Computed values

## CH3CH2OH* → CH3CH2O* + H* on Ru(0001) precovered with 4.9 C2H5/nm², 1.02 nm² of surface per periodic cell
harmonic transition-state theory on rev-vdW-DF2 results
remark: this method missed its lab check on clean surfaces' barriers; the layer has a lower arrangement that the search missed; the layer rearranges into a lower form than its reference; the search may have missed a lower arrangement of the layer; any barrier to entering the layer is left out
log10 of the reactive uptake coefficient at 300 °C, excluding site blocking by the layer: -1.7

## the reaction Mo((CH3)3CN)2Cl2* → Mo((CH3)3CN)2Cl* + Cl* on Mo(110) precovered with 14.3 Zn per nm², 1.75 nm² cell
harmonic transition-state theory on optB88-vdW//rev-vdW-DF2 results
remark: the same calculation in rev-vdW-DF2 missed its lab check on clean surfaces' barriers; may be too fast, as any rise to the separated fragments isn't counted
log10 of the reactive sticking probability at 300 °C: 0.0